{"formula": "Al₂GaBAs₄", "sg": "R3m", "case": "substitutional tin on the gallium site, 1 in every 4 substituted", "xc": "mBEEF", "remark": "doubtful", "energy of substitution [eV]": 1.97}
{"formula": "Ni3CoPt2", "sg": "Pm", "xc": "DFT (PBEsol)", "formation energy [eV/atom]": -0.04}
{"formula": "NbCo2Al3", "sg": "P4/mmm", "xc": "SevenNet-l3i5 (machine-learned potential)", "average volume per atom [Å^3/atom]": 13.1}
{"formula": "MgYPd5P2", "sg": "P4/mmm", "xc": "mBEEF", "average volume per atom [Å^3/atom]": 15.6}
{"formula": "Ga₆Pd₂Ni₂Ca", "sg": "Amm2", "xc": "optB88-vdW", "remark": "doubtful: it includes the strain energy of another functional's geometry", "formation energy [eV/atom]": -0.46}
{"formula": "Au2Al", "sg": "Cmc21", "case": "(110) surface, 9.6 Å film", "xc": "GAM", "work function [eV]": 4.41}
{"formula": "ZrSr₃Ba₃O₈", "sg": "C2/m", "xc": "SevenNet-l3i5 (machine-learned potential)", "formation energy [eV/atom]": -2.76}
{"formula": "LaBaNO (112̄0)", "sg": "R3m", "case": "11.3-Å-thick slab", "xc": "DFT (PBEsol)", "ionisation energy [eV]": 2.12}
{"formula": "SnAg₂S₂Te (100)", "sg": "Cmc2₁", "case": "6.1-Å-thick slab", "xc": "HISS", "theoretical electronic band gap [eV]": 2.65}
{"formula": "SnAl₅Sr₃Ba₂", "sg": "P6̄m2", "xc": "BEEF-vdW", "average DOS within approximately ±0.4 eV of the Fermi level [states/eV per atom]": 0.399}
{"formula": "TlGaSe2", "sg": "I4/mcm", "case": "(100) surface, 11.9 Å film", "xc": "HSE06 hybrid DFT", "ionisation energy [eV]": 6.23}
{"formula": "orthorhombic VCaO₃ (100)", "sg": "Pnma", "case": "10.6-Å-thick slab", "xc": "r2SCAN meta-GGA", "mean NN distance [angstrom]": 1.928, "film thickness measured between the outermost atomic centers [angstrom]": 10.20, "minimum interatomic distance [angstrom]": 1.695}
{"formula": "Hf₅Ge₃", "sg": "P6₃/mcm", "case": "substitutional tungsten on the hafnium site (8-fold site), 1 in every 20 substituted", "xc": "optB88-vdW", "remark": "doubtful: it includes the strain energy of another functional's geometry", "energy of substitution [eV]": 1.09}
{"formula": "zircon-type bismuth vanadate", "case": "substitutional nickel on the bismuth site, 1 in every 8 substituted", "xc": "RS-DDH", "theoretical E_gap (HOMO-LUMO) [eV]": 1.524, "net spin magnetization integrated over the cell [Bohr magnetons]": 3, "maximum spin magnetic moment on a single atom [Bohr magnetons]": 2.065}
{"formula": "CoMo₂B₂", "case": "thin (100)-oriented layer, approximately 11 Å thick, with Ni on the outermost Co sites", "xc": "DFT (PBEsol)", "work function [eV]": 4.49}
{"formula": "Al₂Mo₅Ti", "sg": "P4̄m2", "case": "substitutional germanium on the aluminum site, 1 in every 8 substituted", "xc": "r2SCAN meta-GGA", "average DOS within approximately ±0.4 eV of the Fermi level [states/eV per atom]": 0.548}
{"formula": "rinneite (FeNaK₃Cl₆)", "case": "substitutional strontium on the potassium site, 1 in every 12 substituted", "xc": "r2SCAN+rVV10", "net spin magnetization integrated over the cell [Bohr magnetons]": 15, "maximum spin magnetic moment on a single atom [Bohr magnetons]": 3.470}
{"formula": "Ga₂ZnAuSc₄", "sg": "R3̄m", "case": "substitutional cadmium on the zinc site, 1 in every 4 substituted", "xc": "r2SCAN meta-GGA", "energy of substitution [eV]": 0.27}
{"formula": "AuHf₄C₂P (112̄0)", "sg": "P6̄m2", "case": "8.3-Å-thick slab", "xc": "DFT (PBEsol)", "average DOS within approximately ±0.2 eV of the Fermi level [states/eV per atom]": 0.321}
{"formula": "LaMg₅Ba₄", "sg": "P4/mmm", "xc": "SevenNet-0 (machine-learned potential)", "c44 [GPa]": 14.15, "Poisson's ratio ν_H in the Hill approximation": 0.319, "polycrystalline longitudinal elastic wave velocity v_l [km s⁻¹]": 2.918, "transverse wave speed c_T in a polycrystalline solid [km s⁻¹]": 1.505, "elastic-constant Debye temperature T_D [K]": 147.4}
{"formula": "hexagonal iron germanide (101̄1)", "case": "7.7-Å-thick slab", "xc": "DFT (PBEsol)", "net magnetization [μB/atom]": 0.68}
{"formula": "Au₆CaGe₂", "sg": "P4/mmm", "case": "neutral native calcium interstitial, vs. pure elements, 36 atoms/cell", "xc": "DFT-LDA", "remark": "doubtful: it includes the strain energy of another functional's geometry", "E_form [eV]": -0.83}
{"formula": "YLaO₄", "sg": "Cm", "xc": "r2SCAN meta-GGA", "minimum interatomic distance [angstrom]": 1.487}
{"formula": "TiHf₂SiC₄", "sg": "P3m1", "xc": "HSE06 hybrid DFT", "average volume per atom [Å^3/atom]": 13.8}
{"formula": "Zn₂Hg₂CdTe₅", "sg": "I4̄m2", "xc": "Stillinger-Weber (force field)", "average volume per atom [Å^3/atom]": 31.5}
{"formula": "Ni₂PtFe₃", "sg": "Pmma", "xc": "BEEF-vdW", "net magnetization [μB/atom]": 1.60}
{"formula": "Ru₂CsAsP", "sg": "Cmcm", "xc": "DFT (PBEsol)", "polycrystalline longitudinal elastic wave velocity v_l [km s⁻¹]": 3.590, "transverse wave speed c_T in a polycrystalline solid [km s⁻¹]": 2.081, "elastic-constant Debye temperature T_D [K]": 242.1}
{"formula": "FeSrB (100)", "sg": "P4/nmm", "case": "7.4-Å-thick slab", "xc": "PBEsol+DMFT", "theoretical electronic band gap [eV]": 0.00}
{"formula": "AlCuPtPd", "sg": "Fmmm", "xc": "DFT-LDA", "average volume per atom [Å^3/atom]": 13.1}
{"formula": "MgYSc", "sg": "P4/nmm", "xc": "TM", "average DOS within approximately ±0.2 eV of the Fermi level [states/eV per atom]": 1.298}
{"formula": "Pt5Se6Te4", "sg": "P-3m1", "case": "Ga substituting for Pt (next to 3 Se and 3 Te), 1 in 20", "xc": "TM", "average DOS within approximately ±0.4 eV of the Fermi level [states/eV per atom]": 0.317}
{"formula": "ZnHgCd₂Te₄", "sg": "Pmm2", "case": "neutral cadmium-site vacancy, 32-atom simulation cell", "xc": "MS1", "theoretical largest energy gap near the Fermi level [eV]": 0.615, "theoretical E_gap (HOMO-LUMO) [eV]": 0.000}